Calculated properties

Measurements on AlP (F-43m) find a refractive index of 3 (zincblende, at 500 nm). With HSEsol, we obtain for zinc-blende AlP [F-43m] (remark: of the electrons alone, at long wavelengths) an index of refraction (n) of 2.70 and a birefringence Δn of 0.000.